* caesium hexafluorogermanate (Fm-3m): r2SCAN meta-GGA lowest Γ-point phonon frequency excluding acoustic modes (imaginary reported as negative) 63.98 1/cm, orientationally averaged electronic relative permittivity ε_r,∞ 2.015, directionally averaged long-wavelength refractive index 1.419, signed birefringence (n_ε − n_ω) 0.000
* vanadium tungsten titanium carbide V3WTi2C6 (P-3m1), keeping the Ta3WTi2C6 lattice: r2SCAN+SOC density of states within about 0.4 eV of the Fermi energy 0.508 states/eV per atom
* W2Ru3IrCo2 intermetallic (Pmm2): r2SCAN meta-GGA density of states within about 0.2 eV of the Fermi energy 0.660 states/eV per atom
* calcium chromium oxide CaCrO2 (P4/mmm), keeping the CaCuO2 lattice: PBEsol+DMFT largest persistent d-electron local moment in the paramagnet 3.725 μ_B, largest instantaneous d-shell magnetic moment 3.814 μ_B
* MgIn2Se2S2 (C2): r2SCAN meta-GGA electron band mass 0.20 m_0
* magnesium cadmium telluride MgCd5Te6 (P3m1): SevenNet-0 (machine-learned potential) volume per atom 36.1 Å^3/atom
* palladium silicide Pd3Si4 (R-3m): r2SCAN meta-GGA volumetric mass density 6.499 g/cm3, nearest-neighbor distance averaged over all atoms 2.481 Å, unit cell dimension a 3.799 Å, cell parameter along the c axis 26.48 Å, first-shell ⟨d⟩ at the Si site 2.530 Å
* iron tin germanide Fe6SnGe (P4/mmm): r2SCAN meta-GGA volume per atom 13.2 Å^3/atom